Q: What does PET-OMat-S (machine-learned potential) give for Pd5NiGeSi2 (Amm2)?
A: The volume is 14.3 Å^3/atom.